Calculated properties

At the r2SCAN meta-GGA level, SrLaAgSe3 (C2/m) (-1.5% biaxial strain in the (010) plane) shows a calculated minimum direct energy gap of 1.313 eV.

At the HSE06 hybrid DFT level, CuSiAsS (R3m) shows a calculated minimum direct energy gap of 1.313 eV.